| crystal | method | remark | energy barrier for passing through the monolayer from its lowest-energy site [eV] |
|---|---|---|---|
| Pt (single atom) / free-standing pristine 1L GaS | r2SCAN+rVV10 | not checked against measurements | 2.62 |
| free-standing defect-free H-phase WSe2 monolayer with one Mo adatom, at 2% biaxial tensile strain | RPBE on r2SCAN+rVV10 geometries | not checked against measurements; the top is a crossing of two electronic states; assumes that the spin changes freely | 1.76 |
| single Ir atom on freestanding monolayer 1H-WSe2 with an O_Se substitutional defect in the upper face | HSE06+rVV10 on r2SCAN+rVV10 geometries | not checked against measurements; the saddle is unconfirmed | 1.91 |